Computed values

Formula; Space group; Case; Method; Remark; Result
rhodium aluminide; Pm-3m; vacant Al site; DFT-PBEsol; the same calculation in r2SCAN missed its lab check on diffusion in compounds; "activation energy for migration 2.13 eV; activation energy for diffusion (formation + migration), stoichiometric crystal at 300 °C 3.07 eV"
tantalum(III) nitride; P-6m2; Co(i) diffusion; HSE06 on r²SCAN geometries; "not checked against measurements; a hybrid on so coarse a k-mesh is unreliable in a metal"; activation energy for migration in three dimensions 4.57 eV
RuSi; Pm-3m; Ru on Si's site paired with one Si vacancy; DFT-r2SCAN; "this method missed its lab check on diffusion in compounds; uses lower magnetic states in which it wasn't relaxed"; "activation energy for migration 1.98 eV; activation energy for diffusion (formation + migration), stoichiometric crystal at 300 °C 6.97 eV"
iridium; Fm-3m; Cu diffusion by exchange with a vacancy, on the Ir sublattice, in a pair with one Ir vacancy; RPBE on r²SCAN geometries; not checked against measurements; "activation energy for migration in three dimensions 2.19 eV; highest saddle-point energy for solute jumps, relative to the most stable solute–vacancy pair 0.78 eV; E_b(solute–vacancy), with E_b > 0 for attraction -0.03 eV"